First-principles data

| Compound | System | Functional | Remark | Result |
|---|---|---|---|---|
| monoclinic HfO2(001) after fluorination, with 7.6 F atoms/nm² in bridge sites | N atom (bonded to 2 C and Hf) of intact adsorbed HfCp(NMe2)3, adsorbate coverage of 0.95 per nm² | r2SCAN ΔSCF on r2SCAN+rVV10 geometries | its lab check passed, but had no case like this; one of several forms of this termination; the surface is metastable, as it has a lower form | core-level N 1s binding energy (from the vacuum level of the adsorbate-free surface, calibrated to one measured line) 403.38 eV |
| β-Si3N4(0001) termination carrying 6.0 NH2 + 6.0 NH per nm² | surface N atom (bonded to 3 H and Si; donating an H bond to N, donating 2 H bonds to O; level with the adsorbate-free surface's top heavy atom) beside reacted trifluoroacetylacetone (enol) (split into C5H4F3O2 (with no bond to the surface) and H (on N)), adsorbate coverage of 0.67 per nm² | HSE06 ΔSCF on r2SCAN+rVV10 geometries | its lab check passed, but had no case like this; other products may be lower | core-level N 1s binding energy (from the vacuum level of the adsorbate-free surface, calibrated to one measured line) 404.07 eV; core-level N 1s binding-energy shift (relative to the substrate's own line) 3.63 eV |